Compound & Space group & Case & Method & Calculated Eg [eV] & measured \\
\hline
germanium monoselenide & - & free-standing 2D crystal, -2% in-plane uniaxial strain perpendicular to the shortest lattice vector & HSE06 & 1.2 & - \\
GaIn5P6 & P-4m2 & under uniaxial strain of +2% in the [001] direction & PBEsol & 0.6 & - \\
HAlO2 & Cmc21 & - & LDA & 5.3 & - \\
TeSiO4 & Cmmm & - & PBEsol & 0.2 & - \\
InAgRbCsCl6 & F-43m & - & LDA & 0.6 & - \\
VPt3SSe7 & P3m1 & - & LDA & 0.0 & - \\
Zn2CdS2Te & P3m1 & -0.5% isotropic strain within the (11-20) plane & PW91 & 0.0 & - \\
ScTaO4 & Pnc2 & - & HSE06+D3(BJ) & 5.2 & - \\
LiNaSb2F12 & R-3m & - & HSE06@PBE & 7.2 & - \\
ZnMgCd2Te4 & Aem2 & - & HSE06@PBE & 1.8 & - \\
ε-GaTe & P-6m2 & - & rev-vdW-DF2 & 0.2 & GaTe (monoclinic, C2/m): band gap 1.7 eV \\
WTaC & P3m1 & - & PBEsol & 0.0 & - \\
molybdenum(IV) sulfide & - & free-standing 2D crystal, biaxially strained in plane by +1% & GFN1-xTB (tight binding) & 0.0 & - \\
ordered Sn0.25Ge0.75Te & C2/m & - & r2SCAN & 0.2 & - \\
ZnMgSiO4 & I212121 & +1.5% uniaxial deformation along [010], cell otherwise fixed & PBEsol & 3.3 & - \\
TiSn2S4Se2 & P-3m1 & - & PBEsol & 0.2 & - \\